DFT results

formula & system & theory & remark & nuclear quadrupole coupling constant C_Q of ¹⁷O [MHz] \\
\hline
InGaZnO4 in a low-density amorphous state at 5.53 g/cm³ & O atom (bonded to 2 In and 1 Zn; 3.95 Å from the defect) at an O vacancy holding two H (charge +2; as one H on metal and a hydroxyl; the missing O was bonded to 2 In and 1 Zn; nearest metals In at 2.1 Å, In at 2.1 Å, Zn at 2.6 Å, Zn at 3.6 Å and Zn at 3.6 Å) & LAK on r2SCAN geometries & such values missed their lab check; a learned potential made the glass & 4.65 \\